DFT results

monoclinic In3GaN4 (Pm, No. 6) by GFN1-xTB (tight binding) → volume 16.1 Å³ per atom